DFT results

Calculations on the reaction OH* + nPrCOOH → C4H7O2* + H2O (nPrCOOH = butanoic acid) on amorphous SiO2 with 4.1 OH/nm² (1.45 nm² cell, gas at 10 Pa) with transition-state theory on rev-vdW-DF2//r2SCAN+rVV10 (remark: this method missed its lab check on sticking probabilities; one patch of a glass that a learned potential made; the slab has a lower form) yield a log10(r_net / s⁻¹) per site at 150 °C, competing reactions neglected of 0.2, a log10(r_net / s⁻¹) per site at 250 °C, competing reactions neglected of -0.1, a log10(r_net / s⁻¹) per site at 350 °C, competing reactions neglected of -0.3 and a log10(r_net / s⁻¹) per site at 450 °C, competing reactions neglected of -0.5.